Within r2SCAN, the (10-1) surface of Sr3B2S6 (C2/c) (ending in S over Sr) is found to have a mean of the two principal surface stresses (tension positive) of 0.2 N/m.
A (100) slab of orthorhombic TiTaO4 (Cmmm) (O termination above TiTaO2) was studied in r2SCAN, where its mean of the two principal surface stresses (tension positive) equals 3.9 N/m.
Within r2SCAN, the (10-10) surface of KNbS2 (P63/mmc) (ending in half a plane of KNb over S) is found to have a mean of the two principal surface stresses (tension positive) of 0.4 N/m.
A (10-10) slab of hexagonal ScRhGe (P-62m) (Sc termination above Ge) was studied in r2SCAN, where its mean of the two principal surface stresses (tension positive) equals 3.0 N/m.
Within r2SCAN, a (001) slab of triclinic Ag2Mo2O7 (Ag termination above O) is found to have a mean of the two principal surface stresses (tension positive) of 1.2 N/m.
A (10-10) slab of 2H-Ag (Ag termination above Ag) was studied in r2SCAN, where its mean of the two principal surface stresses (tension positive) equals 1.1 N/m.
A (10-10) slab of hexagonal ThRhGa (P-62m) (Th termination above Rh) was studied in r2SCAN, where its mean of the two principal surface stresses (tension positive) equals 1.5 N/m.
A (001) slab of orthorhombic Ta4SiC2 (Cmcm) (half a plane of TaSi termination above Ta) was studied in r2SCAN, where its mean of the two principal surface stresses (tension positive) equals 2.8 N/m.
A (110) slab of tetragonal Zr2Co (I4/mcm) (half a plane of Zr termination above Zr) was studied in r2SCAN, where its mean of the two principal surface stresses (tension positive) equals 1.8 N/m.
A (011) slab of triclinic C3H9AsN6O4 (P-1) (H termination above H2O2) was studied in r²SCAN+rVV10, where its mean of the two principal surface stresses (tension positive) equals 0.1 N/m.
The (10-12) surface of AgSbTeO6 (P-31c) (ending in 2 O over 2 O and SbTe) was studied in r2SCAN, where its mean of the two principal surface stresses (tension positive) equals 0.5 N/m.
A (110) slab of orthorhombic K2Fe(SO4)F3 (Pbcn) (half a plane of O termination above K) was studied in r²SCAN+U, where its mean of the two principal surface stresses (tension positive) equals 0.1 N/m.
A (001) slab of orthorhombic K2SrIn7 (Cmcm) (K termination above In) was studied in r2SCAN, where its mean of the two principal surface stresses (tension positive) equals 0.2 N/m.
Within r2SCAN, a (001) slab of orthorhombic Sr2Ir5B4 (Fmmm) (half a plane of Ir termination above Sr) is found to have a mean of the two principal surface stresses (tension positive) of 1.3 N/m.
A (010) slab of orthorhombic Zr6O2N (Pnnm) (Zr termination above 2 Zr) was studied in r2SCAN, where its mean of the two principal surface stresses (tension positive) equals 1.0 N/m.
A (001) slab of orthorhombic NbNiB2 (Pnma) (B termination above Nb) was studied in r2SCAN, where its mean of the two principal surface stresses (tension positive) equals 3.1 N/m.
Within r2SCAN, a (111) slab of inverse perovskite Yb3SnO (half a plane of O termination above Yb3Sn) is found to have a mean of the two principal surface stresses (tension positive) of 0.3 N/m.
Within r2SCAN, a (101) slab of tetragonal YbAu2Si2 (I4/mmm) (half a plane of Yb termination above Au) is found to have a mean of the two principal surface stresses (tension positive) of 0.6 N/m.
Within r²SCAN+rVV10, the (001) surface of La2Sb (I4/mmm) (ending in La over Sb) is found to have a mean of the two principal surface stresses (tension positive) of 0.4 N/m.
Within r2SCAN, a (001) slab of orthorhombic SrIrIn2 (Cmcm) (In termination above SrIr) is found to have a mean of the two principal surface stresses (tension positive) of 0.9 N/m.
A (010) slab of triclinic CoNi7Si8 (P-1) (Si termination above Ni, Si, Ni, Ni, Si and Co) was studied in r2SCAN, where its mean of the two principal surface stresses (tension positive) equals 1.0 N/m.
A (111) slab of L12 FePd3 (FePd3 termination above FePd3) was studied in r2SCAN, where its mean of the two principal surface stresses (tension positive) equals 2.0 N/m.
Within r2SCAN, a (001) slab of tetragonal Cu3Sn (I4/mmm) (half a plane of CuSn termination above 2 Cu) is found to have a mean of the two principal surface stresses (tension positive) of -1.4 N/m.
Within r2SCAN, the (100) surface of NaTi5Se8 (C2/m) (ending in Se over Ti) is found to have a mean of the two principal surface stresses (tension positive) of 1.1 N/m.